DFT results

At the PBEsol level, Hg1 Li2 Se3 Si1 Te1 [Cc, No. 9] shows a volumetric mass density of 4.966 g/cm³, an avg. NN distance rNN of 2.414 angstrom, a lattice parameter a of 11.18 angstrom, a length of lattice vector b of 8.481 angstrom, a unit-cell parameter c of 8.563 angstrom and a conventional unit-cell parameter β of 91.30 deg.

Measurements on unstrained Ti3InN (cubic, Pm-3m) find a density of 6.15 g/cm³ (X-ray density). According to r2SCAN, Ti3InN [Pm-3m] (-2.4% uniaxial strain along [001]) has a volumetric mass density of 6.155 g/cm³, an avg. NN distance rNN of 2.255 angstrom, a shortest In–neighbor distance in the first coordination shell of 2.945 angstrom, a distance from In to its farthest first-shell neighbor of 2.998 angstrom and a strain averaged over the two transverse directions of 1.261 %.

As measured, AgNbO3 (phase not stated) has a density of 6.8 g/cm³ (theoretical (X-ray) density). According to r2SCAN, AgNbO₃ (silver metaniobate) [C2/m, No. 12] has a volumetric mass density of 6.230 g/cm³, an avg. NN distance rNN of 1.973 angstrom, a lattice parameter a of 10.41 angstrom, a length of lattice vector b of 3.772 angstrom, a unit-cell parameter c of 6.882 angstrom and a conventional unit-cell parameter β of 101.1 deg.

According to HSE06, Sr2LaTaO6 [R-3] has a volumetric mass density of 6.456 g/cm³, an avg. NN distance rNN of 2.137 angstrom, a lattice parameter a of 6.052 angstrom, a unit-cell parameter c of 14.38 angstrom and an average distance from the Sr site to its 6 nearest neighbors of 2.628 angstrom.